Computed values

MgCdZn3O5 (#160), -1.5% isotropic strain within the (10-10) plane by DFT-PBE → lattice strain perpendicular to the (10-10) planes 1.641 %
CoAuIn4 (#166), -2.4% isotropic strain within the (10-10) plane by DFT-PBE → lattice strain perpendicular to the (10-10) planes 2.621 %
Hf2Zr2C3N (#166), +0.8% isotropic strain within the (10-10) plane by DFT-PBE → lattice strain perpendicular to the (10-10) planes -0.393 %
CsAu3O2 (#164), -2.25% isotropic strain within the (10-10) plane by DFT-PBE → lattice strain perpendicular to the (10-10) planes 2.291 %
Pb3Sn2S2Se3 (#166), +3% isotropic strain within the (10-10) plane by DFT-PBE → lattice strain perpendicular to the (10-10) planes -2.560 %
Zr5CN4 (#166), +1.6% isotropic strain within the (10-10) plane by DFT-PBEsol → lattice strain perpendicular to the (10-10) planes -1.166 %
ZrTi2MoN4 (R3m), +3.6% biaxial strain in the (10-10) plane by DFT-PBEsol → lattice strain perpendicular to the (10-10) planes -3.018 %
Na2Sb4O11 (#167), -1% isotropic strain within the (10-10) plane by DFT-r2SCAN → lattice strain perpendicular to the (10-10) planes 0.967 %
Hg4ZnS5 (#160), -2.4% isotropic strain within the (10-10) plane by DFT-PBE → lattice strain perpendicular to the (10-10) planes 2.679 %
Li2ClI (R-3m), -1.2% biaxial strain in the (10-10) plane by DFT (LDA) → lattice strain perpendicular to the (10-10) planes 0.852 %
Ti3Nb2N5 (#166), +0.8% isotropic strain within the (10-10) plane by DFT-PBEsol → lattice strain perpendicular to the (10-10) planes -0.609 %
ZrTi4N5 (#166), -0.8% isotropic strain within the (10-10) plane by DFT-PBE → lattice strain perpendicular to the (10-10) planes 0.532 %
FePd (iron palladium) (#166), -2% isotropic strain within the (10-10) plane by DFT-PBE → lattice strain perpendicular to the (10-10) planes 2.040 %
Ni4AgCuSn2 (R-3m), -1.5% biaxial strain in the (10-10) plane by DFT-PBE → lattice strain perpendicular to the (10-10) planes 2.264 %
HgCdSTe (#160), +1.5% isotropic strain within the (10-10) plane by DFT-PBEsol → lattice strain perpendicular to the (10-10) planes -1.653 %
Co3NiSi8 (#166), -2% isotropic strain within the (10-10) plane by DFT-PBE → lattice strain perpendicular to the (10-10) planes 1.857 %